Calculated properties

Compound, Space group, Case, Theory, Cell parameter a [Å], Unit-cell edge length b [Å], Unit cell dimension c [Å], ρ [g/cc], Nearest-neighbor distance averaged over all atoms [Å], Shortest bond length from Ag to its first coordination sphere [Å]
PdNiAg2, Pmmm, +1.6% biaxial strain in the (010) plane, DFT-PBE, 2.845, 3.840, 5.682, 10.19, 2.756, 2.732